Calculated properties

When Y2Ag3SbSe6 (No. 12) is calculated with r2SCAN, the dNN(Ag–Se) is 2.85 Å, the dNN(Sb–Se) is 2.87 Å and the dNN(Y–Se) is 2.87 Å.